Computed values

compound & space group & functional & result \\
\hline
ernstburkeite (C2H30MgO18S2) & - & r2SCAN+rVV10 & calculated least direct gap 5.95 eV \\
bismuth copper oxide (BiCu3O6) & Cmmm & r2SCAN & volume 11.2 Å³/atom \\
C15H12ClNO5 & P-1 & r2SCAN+rVV10 & mean Bader basin volume (C) 9.8 Å³; mean Bader basin volume (H) 5.6 Å³; mean Bader basin volume (O) 17.0 Å³; mean Bader basin volume (N) 6.8 Å³; mean Bader basin volume (Cl) 26.9 Å³ \\
HgRuCl6 & C2/m & r2SCAN+rVV10 & electron mass within layers 8.7 m_e; electron density of states mass 10 m_e; effective density of conduction states at 300 K 8.1e+20 per cm³; distance to the next conduction band of its spin 0.00 eV; hole mass 1.7 m_e; hole mass within layers 1.1 m_e \\
CmSI & R-3m & r2SCAN+rVV10 & mean electron mass 6.10 m_e \\
CaZr4S8 & C2/m & r2SCAN & electrons per atom (filled shells, Zr 4d) 2.7; electrons per atom (filled shells, S 3p) 4.7; band centre from the Fermi level (filled shells, S 3p) -3.99 eV \\
Na4Al3Cr(P2O7)4 & P1 & r2SCAN+U & electrons per atom (filled shells, Al 3p) 0.8; band centre from the valence band top (filled shells, Al 3p) -6.09 eV; electrons per atom (filled shells, Cr 3d) 4.0; band centre from the valence band top (filled shells, Cr 3d) -2.07 eV; electrons per atom (filled shells, P 3p) 1.1; band centre from the valence band top (filled shells, P 3p) -6.02 eV \\
intermetallic TaNb14In & P4/mmm & r2SCAN & unscreened plasma energy of free electrons 5.34 eV; lowest plasmon 20.58 eV; plasmonic quality −ε1/ε2 at 633 nm 0.52; sunlight absorbed by an opaque piece 32 %; daylight through a 10 nm film 23 %; width of hyperbolic range 0.00 eV \\
barium copper uranium selenide (Ba2Cu2USe6) & C2/m & r2SCAN+rVV10 & volume 27.8 Å³/atom \\
francium calcium phosphide (FrCaP) & P4/nmm & r2SCAN+rVV10 & field gradient Vzz (P) 1.33 ×10²¹ V/m²; field gradient's asymmetry (P) 0.00 \\
Sr2Ag3RuO6 & C2/m & r2SCAN & density 5.81 g/cm³ \\
yttrium nickel chromium oxide (Y4NiCr3O12) & P-1 & r2SCAN+U & Curie temperature 57 K; mean field temperature 92 K; Curie Weiss temperature -27 K; magnon bandwidth 47 meV; spin wave stiffness 94 meV Å²; exchange stiffness 0.69 pJ/m \\